PBE predicts that NaGdAu2Ge2 [P-3m1] has a magnetic moment of 0.0 μB per atom. r²SCAN+rVV10 gives BaTa₂Se₄ [Pmm2] a magnetic moment of 0.0 μB per atom. r²SCAN+rVV10 gives Ca₂BeF₆ [C2] a magnetic moment of 0.0 μB per atom. r²SCAN gives CsCu₃O₂ [C2/c] a magnetic moment of 0.0 μB per atom. r²SCAN predicts that antiperovskite Mg₃PN has a magnetic moment of 0.0 μB per atom. HSE06 predicts that Li₂PbYbF₆ [Fm-3m] has a magnetic moment of 0.0 μB per atom. r²SCAN predicts that Ni3HgPbS2 [R-3m] has a magnetic moment of 0.0 μB per atom. r²SCAN predicts that Pt₂B [Fm-3m] has a magnetic moment of 0.0 μB per atom. r²SCAN gives GdTaN₂ [P6₃/mmc] a magnetic moment of 1.8 μB per atom. r²SCAN gives La₃Ti₂N₅I₂ [I4/mmm] a magnetic moment of 0.0 μB per atom. r²SCAN+rVV10 gives antiperovskite Ca3PbO [Pm-3m] a magnetic moment of 0.0 μB per atom. r²SCAN predicts that Ca₃Co₇Ni₂B₆ [Cmmm] has a magnetic moment of 0.0 μB per atom. r²SCAN gives MnCu₄Sn [F-43m] a magnetic moment of 0.0 μB per atom. r²SCAN predicts that URh₂Ge₂ [P4/nmm] has a magnetic moment of 0.0 μB per atom. r²SCAN predicts that TcAl [P4/nmm] has a magnetic moment of 0.0 μB per atom. r²SCAN+rVV10 gives CsK₂VS₄ [P-4] a magnetic moment of 0.0 μB per atom. r²SCAN+D4 gives Bi₂Ge₂Po₂Te₃ [P3m1] a magnetic moment of 0.0 μB per atom. r²SCANh gives LiSrP₇ [P2₁3] a magnetic moment of 0.0 μB per atom. HSE06 gives stannite Cu2MnSnSe4 [I-42m] a magnetic moment of 0.0 μB per atom. r²SCAN predicts that Zr2AlSi2 [P4/mbm] has a magnetic moment of 0.0 μB per atom. HSE06 gives LuGaO₃ [R3c] a magnetic moment of 0.0 μB per atom. r²SCAN+rVV10 predicts that Rb₄PbBr₆ [R-3c] has a magnetic moment of 0.0 μB per atom. r²SCAN+D4 predicts that S2O7I3Cl3 [P1] has a magnetic moment of 0.0 μB per atom. r²SCAN+rVV10 predicts that CsPbF3 [Pnma] has a magnetic moment of 0.0 μB per atom. rev-vdW-DF2 predicts that monoclinic indium(II) selenide has a magnetic moment of 0.0 μB per atom. r²SCAN predicts that Fe₅RhN₄ [P-4m2] has a magnetic moment of 0.4 μB per atom. HSE06 predicts that double perovskite Ca₂AlTaO₆ has a magnetic moment of 0.0 μB per atom. r²SCAN predicts that Tl₃Bi₂Mn₂F₁₃ [P1] (remark: the magnetic order is undecided) has a magnetic moment of 0.0 μB per atom. r²SCAN predicts that EuAcO₂Se [P3m1] has a magnetic moment of 1.2 μB per atom. r²SCAN gives EuAg₄Al [P-6m2] a magnetic moment of 1.2 μB per atom. PBE gives SrSi(BO₃)₂ [R-3] a magnetic moment of 0.0 μB per atom. r²SCAN gives YInF6 [Amm2] a magnetic moment of 0.0 μB per atom.